Computed values

With GGA-PBE, we obtain for VF2 (P42/mnm, no. 136) (+0.5% (001) biaxial strain) a lowest optical phonon frequency at Γ (imaginary shown as negative) of 73.64 1/cm.